Simulation summary

1. the reaction NH3* → NH2* + H* on Mo(110) precovered with 1.7 PhEt per nm², 1.75 nm² cell, PhEt: ethylbenzene: harmonic transition-state theory on r2SCAN+rVV10//rev-vdW-DF2 (remark: the same calculation in rev-vdW-DF2 missed its lab check on clean surfaces' barriers; the search may have missed a lower arrangement of the layer; any barrier to entering the layer is left out) base-10 logarithm of the reaction probability per incident gas molecule at 300 °C, if not blocked by the layer -0.5
2. reaction O2* → 2 O* on Ru(0001) precovered with 2.9 tmm per nm², 1.02 nm² cell, tmm: trimethylenemethane: harmonic transition-state theory on rev-vdW-DF2 (remark: this method missed its lab check on clean surfaces' barriers; any barrier to entering the layer is left out; no saddle, as the path falls straight to the products) base-10 logarithm of the reaction probability per incident gas molecule at 300 °C, if not blocked by the layer 0.0